Calculated properties

As2Se3 (C2/m, No. 12), ruthenium interstitial (Ru_i), each chemical potential set to the energy per atom of the pure element by r2SCAN+rVV10 with HSE06 band edges (remark: a lower state may be missing; not checked against measurements) → formation energy for EF in the middle of the band gap 0.74 eV, equilibrium charge state for a mid-gap Fermi level 0.00 e